Q: What does LAK with a full core hole on r2SCAN geometries give for an O atom (neighbours Zn at 1.95 Å (which has 4 O), Ga at 1.97 Å (5 O), In at 2.07 Å (5 O)) in amorphous In-Ga-Zn-O (In:Ga:Zn = 4:2:3) (pristine structure from quench run 6, 1 eV line broadening, absolute energy scale set by the measured peak of ZnO) (remark: such values missed their lab check; a learned potential made the glass)?
A: The position of the 5th of 5 absorption peaks at the O K edge is 546.6 eV.